[hybrid DFT (HSE06)] La7Cu16ScO32 in C2: crystallographic density Dx = 6.43 g/cm^3, ΔE vs. competing phases = 30 meV/atom
[DFT (r2SCAN)] Hf2GaN in P63/mmc: V/N = 15.3 A^3/atom
[r²SCANh] Zn32O16TeS15 in I-4: E_f = -1.25 eV/atom
[hybrid DFT (HSE06)] Bi3InTa4O16 in P1: calculated direct band gap = 4.33 eV, calculated band-gap energy (incl. SOC) = 3.86 eV, crystallographic density Dx = 9.05 g/cm^3, ΔE vs. competing phases = 33 meV/atom
[DFT (r2SCAN)] MnFeCo2 in P4/mmm: total magnetic moment per atom = 2.27 Bohr magnetons per atom
[DFT (r2SCAN)] Hf2AuN in P63/mmc, interstitial boron (B(i)): binding energy for single-B insertion = 0.42 eV, relaxation volume of one B interstitial = 1.3 Å3, net cell magnetic moment change ΔM for one added B atom = 0.00 μ_B
[DFT (r2SCAN)] MnP-type palladium monosilicide in Pnma, (012) slab: vacuum work function = 4.64 eV
[r²SCAN+rVV10] Sr2LaGa11O20 in Cm: incompressibility = 121 GPa
[DFT (r2SCAN)] MgZrN2 in I41/amd, (001) slab: specific surface energy = 1.30 J m-2
[hybrid DFT (HSE06)] Mg2ZnS3 in Cmc21: calculated direct band gap = 4.21 eV
[DFT (r2SCAN)] Fe11Os5 in P4/mmm, (201) slab: specific surface energy = 3.00 J m-2
[r²SCAN+rVV10] VSe2Br2 in P-1: total magnetic moment per atom = 0.00 Bohr magnetons per atom
[DFT (r2SCAN)] La2AuSi3 in Fmmm, (110) slab: specific surface energy = 1.10 J m-2
[PET-MAD] Zr2Nb2C3 in C2/m, (31-1) slab: ΔE_ads of undissociated H2O (relaxed and computed with an ML potential) = -0.90 eV
[r²SCAN+rVV10] TlAsO2 in Pbcm: crystallographic density Dx = 7.20 g/cm^3, ΔE vs. competing phases = 21 meV/atom, crystal binding energy relative to isolated atoms = 3.93 eV/atom
[DFT (r2SCAN)] trinickel boride (Ni3B) in Pnma, interstitial zinc (Zn(i)): net cell magnetic moment change ΔM for one added Zn atom = 0.00 μ_B